ordered Sr0.5Ca0.5CdF4 in I-4m2, #119 by r2SCAN => electron DOS mass m_de 0.53 m_e, effective DOS N_c (T = 300 K) 9.8e+18 per cm³, splitting between the lowest and second-lowest conduction bands 3.23 eV, m_h* 4.0 m_e, hole density-of-states effective mass 12 m_e, effective density of states in the valence band at 300 K 1e+21 per cm³
NaLa3GeS7 in P63 by r2SCAN => electron DOS mass m_de 2.0 m_e, effective DOS N_c (T = 300 K) 7.3e+19 per cm³, splitting between the lowest and second-lowest conduction bands 0.21 eV, m_h* 1.3 m_e, hole density-of-states effective mass 1.4 m_e, effective density of states in the valence band at 300 K 4.1e+19 per cm³
ScSeO4H in P-1, #2 by r2SCAN => electron DOS mass m_de 3.6 m_e, effective DOS N_c (T = 300 K) 1.7e+20 per cm³, splitting between the lowest and second-lowest conduction bands 0.07 eV, m_h* 5.3 m_e, hole density-of-states effective mass 5.4 m_e, effective density of states in the valence band at 300 K 3.1e+20 per cm³
AgSO4 in Pnma, #62 by r2SCAN => electron DOS mass m_de 2.4 m_e, effective DOS N_c (T = 300 K) 9.4e+19 per cm³, energy separation to the next conduction band of the same spin 0.12 eV, m_h* 2.4 m_e, hole density-of-states effective mass 6.3 m_e, effective density of states in the valence band at 300 K 4e+20 per cm³
TaBiSr2O6 in C2/m, #12 by r2SCAN => electron DOS mass m_de 0.57 m_e, effective DOS N_c (T = 300 K) 1.1e+19 per cm³, splitting between the lowest and second-lowest conduction bands 0.33 eV, m_h* 0.54 m_e, hole density-of-states effective mass 0.94 m_e, effective density of states in the valence band at 300 K 2.3e+19 per cm³
ErDySm2N4 in P2/m, #10 by r2SCAN => electron DOS mass m_de 0.45 m_e, effective DOS N_c (T = 300 K) 7.6e+18 per cm³, splitting between the lowest and second-lowest conduction bands 0.00 eV, m_h* 0.48 m_e, hole density-of-states effective mass 1.0 m_e, effective density of states in the valence band at 300 K 2.5e+19 per cm³
Al3TlS5 in C2/m, #12 by r2SCAN => electron DOS mass m_de 2.3 m_e, effective DOS N_c (T = 300 K) 8.5e+19 per cm³, splitting between the lowest and second-lowest conduction bands 0.01 eV, m_h* 0.98 m_e, hole density-of-states effective mass 1.3 m_e, effective density of states in the valence band at 300 K 3.5e+19 per cm³
HfMnY2O6 in P21/c, #14 by r2SCAN+U => electron DOS mass m_de 4.7 m_e, effective DOS N_c (T = 300 K) 2.5e+20 per cm³, energy separation to the next conduction band of the same spin 0.00 eV, m_h* 16 m_e, hole density-of-states effective mass 12 m_e, effective density of states in the valence band at 300 K 1e+21 per cm³
RbMgCl3·6H2O in C2/c, #15 by r2SCAN => electron DOS mass m_de 0.47 m_e, effective DOS N_c (T = 300 K) 8.2e+18 per cm³, splitting between the lowest and second-lowest conduction bands 0.90 eV, m_h* 11 m_e, hole density-of-states effective mass 13 m_e, effective density of states in the valence band at 300 K 1.2e+21 per cm³
BaBi2Nb2O9 in Cmc21 by r2SCAN => electron DOS mass m_de 1.6 m_e, effective DOS N_c (T = 300 K) 5e+19 per cm³, splitting between the lowest and second-lowest conduction bands 0.04 eV, m_h* 3.8 m_e, hole density-of-states effective mass 4.7 m_e, effective density of states in the valence band at 300 K 2.5e+20 per cm³
CrKRb2F6 in I4/m, #87 by r2SCAN+U => electron DOS mass m_de 4.1 m_e, effective DOS N_c (T = 300 K) 2.1e+20 per cm³, energy separation to the next conduction band of the same spin 0.00 eV, absolute energy difference between the majority- and minority-spin conduction band edges 0.86 eV, hole density-of-states effective mass 21 m_e, effective density of states in the valence band at 300 K 2.4e+21 per cm³
RbLa2Ti2TaO10 in P4mm by r2SCAN => electron DOS mass m_de 1.2 m_e, effective DOS N_c (T = 300 K) 3.3e+19 per cm³, splitting between the lowest and second-lowest conduction bands 0.43 eV, m_h* 3.6 m_e, hole density-of-states effective mass 12 m_e, effective density of states in the valence band at 300 K 1e+21 per cm³
TiCr2Na2Se6 in C2/m, #12 by r2SCAN => electron DOS mass m_de 4.0 m_e, effective DOS N_c (T = 300 K) 2e+20 per cm³, energy separation to the next conduction band of the same spin 0.01 eV, absolute energy difference between the majority- and minority-spin conduction band edges 0.06 eV, m_h* 0.94 m_e, hole density-of-states effective mass 1.4 m_e
Ca2GeTe3 in Immm, #71 by r2SCAN+rVV10 => electron DOS mass m_de 1.1 m_e, effective DOS N_c (T = 300 K) 3e+19 per cm³, splitting between the lowest and second-lowest conduction bands 1.53 eV, m_h* 0.20 m_e, hole density-of-states effective mass 2.1 m_e, effective density of states in the valence band at 300 K 7.7e+19 per cm³
PdAg3Cl7 in Cm, #8 by r2SCAN+rVV10 => electron DOS mass m_de 1.1 m_e, effective DOS N_c (T = 300 K) 3e+19 per cm³, splitting between the lowest and second-lowest conduction bands 0.46 eV, m_h* 6.9 m_e, hole density-of-states effective mass 14 m_e, effective density of states in the valence band at 300 K 1.3e+21 per cm³
zinc-blende ZnTe by r2SCAN+rVV10 => electron DOS mass m_de 0.12 m_e, effective DOS N_c (T = 300 K) 1e+18 per cm³, splitting between the lowest and second-lowest conduction bands 2.78 eV, m_h* 0.49 m_e, hole density-of-states effective mass 1.5 m_e, effective density of states in the valence band at 300 K 4.7e+19 per cm³ [measured: hole mass 0.65 m_e (zincblende)]
KGaSi in P-6m2 by r2SCAN => electron DOS mass m_de 1.4 m_e, effective DOS N_c (T = 300 K) 4.3e+19 per cm³, splitting between the lowest and second-lowest conduction bands 1.53 eV, m_h* 0.37 m_e, hole density-of-states effective mass 1.3 m_e, effective density of states in the valence band at 300 K 3.8e+19 per cm³
C7H4S3 in C2/c by r2SCAN+rVV10 => electron DOS mass m_de 8.9 m_e, effective DOS N_c (T = 300 K) 6.6e+20 per cm³, splitting between the lowest and second-lowest conduction bands 0.00 eV, m_h* 4.4 m_e, hole density-of-states effective mass 6.3 m_e, effective density of states in the valence band at 300 K 4e+20 per cm³
PbMgB2O6 in R-3, #148 by r2SCAN => electron DOS mass m_de 1.1 m_e, effective DOS N_c (T = 300 K) 2.9e+19 per cm³, splitting between the lowest and second-lowest conduction bands 4.86 eV, m_h* 3.6 m_e, hole density-of-states effective mass 18 m_e, effective density of states in the valence band at 300 K 2e+21 per cm³
NaAgZn2F6 in C2/c by r2SCAN => electron DOS mass m_de 0.53 m_e, effective DOS N_c (T = 300 K) 9.5e+18 per cm³, splitting between the lowest and second-lowest conduction bands 3.16 eV, m_h* 42 m_e, hole density-of-states effective mass 32 m_e, effective density of states in the valence band at 300 K 4.6e+21 per cm³
Pt3Ba2O8 in R-3m, #166 by r2SCAN => electron DOS mass m_de 8.6 m_e, effective DOS N_c (T = 300 K) 6.3e+20 per cm³, splitting between the lowest and second-lowest conduction bands 0.48 eV, m_h* 1.6 m_e, hole density-of-states effective mass 1.7 m_e, effective density of states in the valence band at 300 K 5.5e+19 per cm³
ZrCs2Se3 in Cmcm, #63 by r2SCAN+rVV10 => electron DOS mass m_de 1.5 m_e, effective DOS N_c (T = 300 K) 4.6e+19 per cm³, splitting between the lowest and second-lowest conduction bands 0.82 eV, m_h* 0.60 m_e, hole density-of-states effective mass 1.8 m_e, effective density of states in the valence band at 300 K 5.9e+19 per cm³
C7H5FO2 in P21/c, #14 by r2SCAN+rVV10 => electron DOS mass m_de 4.3 m_e, effective DOS N_c (T = 300 K) 2.2e+20 per cm³, splitting between the lowest and second-lowest conduction bands 0.00 eV, m_h* 5.0 m_e, hole density-of-states effective mass 11 m_e, effective density of states in the valence band at 300 K 9.3e+20 per cm³
C3H6N2O4 in P21/c, #14 by r2SCAN+rVV10 => electron DOS mass m_de 12 m_e, effective DOS N_c (T = 300 K) 1e+21 per cm³, splitting between the lowest and second-lowest conduction bands 0.00 eV, m_h* 22 m_e, hole density-of-states effective mass 18 m_e, effective density of states in the valence band at 300 K 1.9e+21 per cm³